Simulation summary

Q: What does strained cells' stresses (r2SCAN) give for silver magnesium gallium telluride (AgMg2GaTe4) (No. 121)?
A: The longitudinal modulus M passed to AMSET is 61 GPa.

Task: estimate the HSEsol result for chalcopyrite ZnGeP2.
Answer: calculated minimum direct band gap 1.91 eV, calculated band gap with SOC 1.79 eV, D_calc 4.24 g/cm^3 and formation energy with respect to competing phases -37 meV/atom
In the lab, it shows a smallest direct gap of 2.34 eV (300 K, reflectance spectra), a band gap of 2.2 eV and a density of 4.175 g/cm³ (chalcopyrite).

Task: estimate the DFT-r2SCAN result for La5Au2 intermetallic (No. 15).
Answer: ρ(300 K) 261.6 μΩ cm

Q: What does DFT-r2SCAN give for ScPd6In8 (R-3)?
A: The magnetic moment is 0.00 μB/atom.

Q: What does DFT-HSE06 give for Cu2CdGeTe3S (No. 8)?
A: The calculated E_g is 0.76 eV.

Q: What does DFT-HSE06 give for MnTi2S6 (P-3m1)?
A: The D_calc is 2.89 g/cm^3 and the formation energy with respect to competing phases is 79 meV/atom.

Q: What does r2SCAN+rVV10 give for ordered AgInSe0.5S1.5 (No. 5)?
A: The magnetic moment is 0.00 μB/atom.

Task: estimate the HSE06 with spin-orbit coupling result for orthorhombic GeS.
Answer: HSE06 direct–fundamental gap difference including SOC 0.01 eV and E_g(HSE06) − E_g(HSE06+SOC) 0.00 eV

Task: estimate the Boltzmann equation in PET-MAD, on a structure that the potential relaxed and DFT didn't, with Sc's mass set to 102.9 result for lanthanum scandium selenide (LaScSe3) (No. 62) (temperature: 300, grain: 10, mass of: Sc, mass: 102.9).
Answer: κ_C/(κ_P + κ_C) at T = 300 K (MLIP-based phonon BTE, mass substitution on one element) 15.31 %, proportion of heat-carrying phonon scattering due to 4-phonon interactions at 300 K (Peierls-Boltzmann equation, machine-learning force field, one element assigned a different mass) 8.6 %, mean free path Λ_50 at which the normalized cumulative κ_lat reaches 0.5 (BTE with an ML potential, one element's mass modified, T = 300 K) 7.8 nm, phonon BTE thermal conductivity in the a direction at 300 K from an ML potential with a modified mass for one atomic species 1.05 W/m·K, κ_ph,b (300 K, BTE with an ML potential, modified mass for one atomic species) 1.84 W/m·K and c-axis lattice thermal conductivity κ_l at T = 300 K from Boltzmann transport with a machine-learning force field (MLFF) and a modified mass for one atomic species 1.12 W/m·K

Q: What does at 0 K, r2SCAN+rVV10 give for CdP2 (Pna21)?
A: The largest linear electro-optic coefficient at constant strain is 1.89 pm/V, the clamped Pockels figure of merit n³r maximised over direction is 50.6 pm/V and the highest ratio of constant-strain n³r to relative permittivity along the field is 4.72 pm/V.

Task: estimate the DFT-r2SCAN result for ZrCr6Si6 (P6/mmm).
Answer: volume per atom 12.8 A^3/atom

Q: What does r2SCAN+U give for GeV3O9 (No. 9) (remark: the magnetic order is undecided)?
A: The maximum on-site magnetic moment is 0.57 μ_B, the magnetization is 0.06 T and the energy gain of the FM state over the most stable alternative spin configuration is 1 meV per magnetic atom.

Task: estimate the Meep, on r2SCAN result for Y2PS (R-3m).
Answer: wire-grid polarizer extinction ratio at 365 nm 15.0 dB and transmittance of the wire-grid polariser at a wavelength of 365 nm 72 %

Q: What does r2SCAN+rVV10 give for Y2Se3 (Fddd)?
A: The magnetic moment is 0.00 μB/atom.

Q: What does DFT-r2SCAN give for ZnSiAsP (No. 24)?
A: The D_calc is 4.11 g/cm^3, the formation energy with respect to competing phases is 8 meV/atom and the cohesive energy (E_coh) is 3.43 eV/atom.

Task: estimate the DFT-PBEsol result for ordered Cd0.2Zn0.8Se0.8S0.2 (No. 44) (temperature: 300).
Answer: largest principal value of the PBEsol BTE lattice thermal conductivity tensor at 300 K 10.65 W/m·K, κ_l,avg (300 K, isotopically pure, BTE, PBEsol) 9.89 W/m·K, 4ph share of the total scattering rate of heat-carrying phonons in a PBEsol phonon BTE calculation at 300 K 19.0 %, phonon mean free path at 50% cumulative lattice thermal conductivity at 300 K (BTE, PBEsol) 239.8 nm, a-axis lattice thermal conductivity at 300 K (BTE, PBEsol) 10.65 W/m·K and lattice thermal conductivity along the b axis at 300 K from the Boltzmann transport equation with PBEsol 8.37 W/m·K